DFT (r2SCAN) gives trigonal Ca3S2Te (P-3m1) (-2.25% (0001) biaxial strain) a lattice constant a of 4.090 Å, a lattice constant c of 10.49 Å, a density of 3.408 g/cm³, a mean distance to the nearest neighbour of 2.904 Å, a shortest distance from Te to its first shell of neighbours of 3.088 Å and a longest distance from Te to its first shell of neighbours of 3.088 Å. DFT (PBEsol) gives tetragonal AlAs4Ga2In (I-4) a volume of 24.0 Å³/atom. DFT (r2SCAN) predicts that YSbO4 (P21/c) (remark: without LO-TO splitting) has a highest zone-center phonon of 755 cm-1. DFT (PBEsol) gives BaHBrCl (Pm) (-0.5% biaxial strain in the (001) plane) a lowest optical phonon at the zone centre (negative if imaginary) of 44.35 cm⁻¹, a mean electronic relative permittivity of 3.331 and a long-wavelength refractive index (mean over directions) of 1.825. DFT (r2SCAN) gives TiW5 (P-3m1) a formation energy of -0.07 eV/atom. N12 gives tetragonal AlAs4GaMgSn (I-4) (2 GPa) a volume of 23.9 Å³/atom. DFT (PBEsol) predicts that trigonal Al2In2PSb3 (P3m1) has a formation energy of -0.09 eV/atom. HISS+SOC gives orthorhombic NbSiTa (Fmmm) a theoretical band gap of 0.00 eV. HISS predicts that monoclinic Be3CdSe2Te2 (C2) has a theoretical band gap of 3.26 eV. DFT (PBEsol) gives beta′-molybdenum trioxide (+4.5% [010]/[001] shear strain) an energy relative to the unstrained cell of 4.238 meV/atom and a shear stress of 2.176 GPa. DFT (r2SCAN) predicts that Mn2GeS4 (I-42m) (on the lattice of Mn2GeSe4) (remark: doubtful: it relaxed to a cell whose proportions differ from the given one's by over 8%) has a lowest optical phonon at the zone centre (negative if imaginary) of 93.15 cm⁻¹. DFT (LDA) predicts that trigonal Cl6CsMgRh (P312) (remark: doubtful) has an electron effective mass of 4.44 m_e.